Within r²SCAN, CuPtSbS3 (P212121) is found to have a heat of formation of -0.43 eV per atom.

Within r2SCAN+rVV10, a (120)-oriented surface of NaNd(CO3)2 (Pmc21) is found to have a γ_surf of 0.91 J/m^2.